{"formula": "interstitial carbon near the 4H-SiC(11̄00)/SiO₂ interface", "case": "0.1 Å into the amorphous SiO2 from interface 1, bonded to 1 C + 1 O + 1 Si at charge +2, bonded to 1 C + 3 Si at charge -2", "xc": "TASK", "remark": "one site in one model; shallow levels aren't counted; includes a wider rearrangement of the stack", "stable charge state at the VBM of 4H-SiC [e]": 2, "lowest-formation-energy charge state at the 4H-SiC conduction band minimum [e]": -1}